With scalar-relativistic MP2, we obtain for an isolated neutral B–Pt atom pair (lowest electronic state found, classical scattering by the repulsive part of the potential, by centre-of-mass energy) (remark: not checked against measurements) a cross section for momentum transfer at an energy of 100 eV of 2.51 Å², a cross section for momentum transfer at an energy of 300 eV of 1.53 Å², a cross section for momentum transfer at an energy of 1000 eV of 0.741 Å² and a cross section for momentum transfer at an energy of 3000 eV of 0.339 Å².

Calculations on an isolated pair of neutral Ar and Ge atoms (lowest electronic state found, classical scattering by the repulsive part of the potential, by centre-of-mass energy) with scalar-relativistic LDA (remark: not checked against measurements) yield a cross section for momentum transfer at an energy of 100 eV of 3.69 Å², a cross section for momentum transfer at an energy of 300 eV of 2.11 Å², a cross section for momentum transfer at an energy of 1000 eV of 1.05 Å² and a cross section for momentum transfer at an energy of 3000 eV of 0.512 Å².

Calculations on an isolated neutral Ar–Au atom pair (lowest electronic state found, classical scattering by the repulsive part of the potential, by centre-of-mass energy) with scalar-relativistic PBE0 (remark: not checked against measurements) yield a cross section for momentum transfer at an energy of 100 eV of 4.35 Å², a cross section for momentum transfer at an energy of 300 eV of 2.71 Å², a cross section for momentum transfer at an energy of 1000 eV of 1.49 Å² and a cross section for momentum transfer at an energy of 3000 eV of 0.771 Å².

Calculations on an isolated neutral Rh–Xe atom pair (lowest electronic state found, classical scattering by the repulsive part of the potential, by centre-of-mass energy) with scalar-relativistic CCSD(T) (remark: not checked against measurements; a point of its curve is missing) yield a cross section for momentum transfer at an energy of 100 eV of 5.42 Å², a cross section for momentum transfer at an energy of 300 eV of 3.55 Å², a cross section for momentum transfer at an energy of 1000 eV of 2.00 Å² and a cross section for momentum transfer at an energy of 3000 eV of 1.09 Å².

With scalar-relativistic MP2, we obtain for an isolated neutral Ru–Ba atom pair (lowest electronic state found, classical scattering by the repulsive part of the potential, by centre-of-mass energy) (remark: not checked against measurements; less sure, as one determinant describes the pair poorly; far from CCSD(T), as second order isn't enough) a cross section for momentum transfer at an energy of 1000 eV of 1.99 Å² and a cross section for momentum transfer at an energy of 3000 eV of 1.08 Å².

Calculations on a system of two uncharged In atoms in free space (lowest electronic state found, classical scattering by the repulsive part of the potential, by centre-of-mass energy) with scalar-relativistic ωB97M-V (remark: not checked against measurements) yield a cross section for momentum transfer at an energy of 100 eV of 5.46 Å², a cross section for momentum transfer at an energy of 300 eV of 3.57 Å², a cross section for momentum transfer at an energy of 1000 eV of 1.99 Å² and a cross section for momentum transfer at an energy of 3000 eV of 1.09 Å².

Calculations on an isolated neutral Co–Te atom pair (lowest electronic state found, classical scattering by the repulsive part of the potential, by centre-of-mass energy) with scalar-relativistic r2SCAN (remark: not checked against measurements) yield a cross section for momentum transfer at an energy of 100 eV of 4.36 Å², a cross section for momentum transfer at an energy of 300 eV of 2.79 Å², a cross section for momentum transfer at an energy of 1000 eV of 1.51 Å² and a cross section for momentum transfer at an energy of 3000 eV of 0.800 Å².

With scalar-relativistic PBE0, we obtain for an isolated neutral Ru–Lu atom pair (lowest electronic state found, classical scattering by the repulsive part of the potential, by centre-of-mass energy) (remark: not checked against measurements) a cross section for momentum transfer at an energy of 100 eV of 4.58 Å², a cross section for momentum transfer at an energy of 300 eV of 3.12 Å², a cross section for momentum transfer at an energy of 1000 eV of 1.87 Å² and a cross section for momentum transfer at an energy of 3000 eV of 1.06 Å².

With scalar-relativistic Hartree-Fock, we obtain for an isolated neutral Ar–Hg atom pair (lowest electronic state found, classical scattering by the repulsive part of the potential, by centre-of-mass energy) (remark: not checked against measurements) a cross section for momentum transfer at an energy of 100 eV of 4.66 Å², a cross section for momentum transfer at an energy of 300 eV of 2.81 Å², a cross section for momentum transfer at an energy of 1000 eV of 1.52 Å² and a cross section for momentum transfer at an energy of 3000 eV of 0.784 Å².

Calculations on an isolated neutral V–Ga atom pair (lowest electronic state found, classical scattering by the repulsive part of the potential, by centre-of-mass energy) with scalar-relativistic ωB97M-V (remark: not checked against measurements) yield a cross section for momentum transfer at an energy of 100 eV of 3.60 Å², a cross section for momentum transfer at an energy of 300 eV of 2.15 Å², a cross section for momentum transfer at an energy of 1000 eV of 1.09 Å² and a cross section for momentum transfer at an energy of 3000 eV of 0.564 Å².

Calculations on an isolated neutral Hf–Au atom pair (lowest electronic state found, classical scattering by the repulsive part of the potential, by centre-of-mass energy) with scalar-relativistic MP2 (remark: not checked against measurements; less sure, as one determinant describes the pair poorly) yield a cross section for momentum transfer at an energy of 100 eV of 5.35 Å² and a cross section for momentum transfer at an energy of 300 eV of 3.60 Å².

With scalar-relativistic ωB97M-V, we obtain for an isolated pair of neutral Tc and Bi atoms (lowest electronic state found, classical scattering by the repulsive part of the potential, by centre-of-mass energy) (remark: not checked against measurements) a cross section for momentum transfer at an energy of 100 eV of 5.84 Å², a cross section for momentum transfer at an energy of 300 eV of 3.75 Å², a cross section for momentum transfer at an energy of 1000 eV of 2.13 Å² and a cross section for momentum transfer at an energy of 3000 eV of 1.19 Å².

With scalar-relativistic Hartree-Fock, we obtain for an isolated neutral Ti–Se atom pair (lowest electronic state found, classical scattering by the repulsive part of the potential, by centre-of-mass energy) (remark: not checked against measurements) a cross section for momentum transfer at an energy of 100 eV of 4.02 Å², a cross section for momentum transfer at an energy of 300 eV of 2.40 Å², a cross section for momentum transfer at an energy of 1000 eV of 1.18 Å² and a cross section for momentum transfer at an energy of 3000 eV of 0.586 Å².

With scalar-relativistic ωB97M-V, we obtain for an isolated neutral Fe–Cd atom pair (lowest electronic state found, classical scattering by the repulsive part of the potential, by centre-of-mass energy) (remark: not checked against measurements) a cross section for momentum transfer at an energy of 100 eV of 4.33 Å², a cross section for momentum transfer at an energy of 300 eV of 2.62 Å², a cross section for momentum transfer at an energy of 1000 eV of 1.41 Å² and a cross section for momentum transfer at an energy of 3000 eV of 0.763 Å².

With scalar-relativistic MP2, we obtain for an isolated pair of neutral Zn and Ru atoms (lowest electronic state found, classical scattering by the repulsive part of the potential, by centre-of-mass energy) (remark: not checked against measurements) a cross section for momentum transfer at an energy of 100 eV of 4.08 Å², a cross section for momentum transfer at an energy of 300 eV of 2.57 Å², a cross section for momentum transfer at an energy of 1000 eV of 1.42 Å² and a cross section for momentum transfer at an energy of 3000 eV of 0.779 Å².

With scalar-relativistic PBE0, we obtain for an isolated pair of neutral K and Hg atoms (lowest electronic state found, classical scattering by the repulsive part of the potential, by centre-of-mass energy) (remark: not checked against measurements) a cross section for momentum transfer at an energy of 100 eV of 4.66 Å², a cross section for momentum transfer at an energy of 300 eV of 2.84 Å², a cross section for momentum transfer at an energy of 1000 eV of 1.55 Å² and a cross section for momentum transfer at an energy of 3000 eV of 0.803 Å².